DFT results

Task: estimate the ωB97M-V/SMD//B3LYP-D4 with no outer waters result for the [Ru(OH)(H₂O)₅]⁺ cation in water (singlet with an octahedral ligand arrangement).
Answer: WBO(Ru–OH) 0.46, lowest Ru–H2O bond order (Wiberg) 0.22 and max Wiberg BO for Ru–aqua bonds 0.28